DFT results

Task: estimate the HSE06+BSE result for a 2D sheet of ordered Sn₀.₅Ge₀.₅SSe (space group No. 8) (1L).
Answer: lowest direct exciton binding energy 0.628 eV